First-principles data

When RhPTe in Pbca, No. 61 is calculated with r²SCAN, the Rh-projected mean phonon frequency is 190 cm^-1, the P-projected mean phonon frequency is 328 cm^-1 and the Te-projected mean phonon frequency is 151 cm^-1. We ran r2SCAN+rVV10 on rhombohedral KAg2IrCl6 in R-3, rhombohedral and found that its K-projected mean phonon frequency is 111 cm^-1, its Ag-projected mean phonon frequency is 68 cm^-1, its Ir-projected mean phonon frequency is 148 cm^-1 and its Cl-projected mean phonon frequency is 191 cm^-1. When FrZnI3 in Cmc21 is calculated with r2SCAN+rVV10, the Fr-projected mean phonon frequency is 34 cm^-1, the Zn-projected mean phonon frequency is 139 cm^-1 and the I-projected mean phonon frequency is 72 cm^-1. We ran r²SCAN on NaCa<sub>3</sub>RuO<sub>6</sub> in R-3c, No. 167 and found that its Na-projected mean phonon frequency is 252 cm^-1, its Ca-projected mean phonon frequency is 210 cm^-1, its Ru-projected mean phonon frequency is 268 cm^-1 and its O-projected mean phonon frequency is 398 cm^-1.